Crystal	Space group	Functional	Result
Na4BeCl6	Cc	r2SCAN+rVV10	shortest Be–Cl bond length 2.01 Å; shortest Na–Cl bond length 2.61 Å
Sb3AsTe3	R-3m	r2SCAN+rVV10	shortest Sb–As bond length 2.77 Å; shortest Sb–Te bond length 2.98 Å
Pd7SnSb2Te2	I4/mmm	r²SCAN	shortest Pd–Sb bond length 2.60 Å; shortest Pd–Te bond length 2.69 Å; shortest Pd–Sn bond length 2.82 Å
SbP3Se9	Cc	r2SCAN+rVV10	shortest P–Se bond length 2.12 Å; Se–Se nearest-neighbor distance 2.38 Å; shortest Sb–Se bond length 2.65 Å
Cr5Ga	Cmmm	r²SCAN	Cr–Cr nearest-neighbor distance 2.57 Å; shortest Cr–Ga bond length 2.59 Å
LaY14Mg	Amm2	r²SCAN	shortest Y–Mg bond length 3.30 Å; Y–Y nearest-neighbor distance 3.40 Å; shortest La–Y bond length 3.51 Å
LaZn2Ge2	P4/nmm	r²SCAN	shortest Zn–Ge bond length 2.44 Å; shortest La–Ge bond length 3.31 Å
FrAsBrF3	C2/m	r²SCAN	shortest As–F bond length 1.76 Å; shortest As–Br bond length 3.12 Å; shortest Fr–F bond length 3.18 Å
Mg3NiSi3	C2/m	r²SCAN	shortest Ni–Si bond length 2.31 Å; Si–Si nearest-neighbor distance 2.38 Å; shortest Mg–Si bond length 2.68 Å; shortest Mg–Ni bond length 2.73 Å
Cs4NaPu3Br12	C2/m	r2SCAN+U	shortest Pu–Br bond length 2.92 Å; shortest Na–Br bond length 2.96 Å; shortest Cs–Br bond length 3.59 Å
Pr5Si4	P41212	r²SCAN	Si–Si nearest-neighbor distance 2.44 Å; shortest Pr–Si bond length 3.00 Å
EuNiIO6	P312	r²SCAN	shortest I–O bond length 1.89 Å; shortest Ni–O bond length 2.02 Å; shortest Eu–O bond length 2.38 Å
Cs2TlCl5	Pnma	r2SCAN+rVV10	shortest Tl–Cl bond length 2.51 Å; shortest Cs–Cl bond length 3.51 Å
Ba4Si3Br2	P21/c	r2SCAN+rVV10	Si–Si nearest-neighbor distance 2.39 Å; shortest Ba–Si bond length 3.23 Å; shortest Ba–Br bond length 3.26 Å
CePu2Br6	C2/m	r2SCAN+rVV10	shortest Pu–Br bond length 2.95 Å; shortest Ce–Br bond length 3.00 Å
Y4Pd12Cu	Im-3m	r²SCAN	shortest Pd–Cu bond length 2.41 Å; Pd–Pd nearest-neighbor distance 2.75 Å; shortest Y–Pd bond length 2.96 Å